DFT results

When one impact of a neutral 25 eV Ar atom on fluorinated monoclinic HfO2(-111), with 18.3 F per nm², after 2.3 exchanges per nm² of O for 2 F (incident along the normal, on a line that passes 1.32 Å from F 1.0 Å above the top and 0.56 Å from Hf 0.5 Å below the top, slab at 0 K, at the moment of the greatest force on the projectile) is calculated with r2SCAN molecular dynamics (remark: the total energy wasn't well conserved; one trajectory, not a mean), the E_kin of the projectile is 6.57 eV.
When one impact of a neutral 50 eV Ar atom on α-quartz SiO2(0001) with 9.7 geminal silanols per nm² and an OH-for-Cl exchange density of 6.3 nm⁻² (θ = 0° from the surface normal, impact parameter b = 1.52 Å (Cl, height 0.7 Å) and 1.33 Å (O, depth 2.2 Å), T_slab = 0 K, depth = 0 at the topmost host atom, negative above) is calculated with r2SCAN molecular dynamics (remark: the total energy wasn't well conserved; one trajectory, not a mean), the kinetic energy of the impinging particle at a simulation time of 441.3 fs is 0.05 eV.
We ran r2SCAN molecular dynamics on one impact of a neutral 5 eV O atom on amorphous Si3N4 with NH2 and NH (rearranged configuration) (normal incidence, impact parameters 1.12 Å to N (4.2 Å deep) and 0.41 Å to Si (5.2 Å deep), slab at 0 K, depth measured from the topmost host atom, positive inward) (remark: the total energy wasn't well conserved; one trajectory, not a mean; a learned potential made the glass) and found that its kinetic energy of the impinging particle at a simulation time of 48.8 fs is 5.71 eV, its kinetic energy of the impinging particle at a simulation time of 56.3 fs is 5.12 eV, its kinetic energy of the impinging particle at a simulation time of 63.2 fs is 2.53 eV, its kinetic energy of the impinging particle at a simulation time of 67.4 fs is 2.07 eV, its kinetic energy of the impinging particle at a simulation time of 121.4 fs is 0.01 eV and its kinetic energy of the impinging particle at a simulation time of 193.4 fs is 0.10 eV.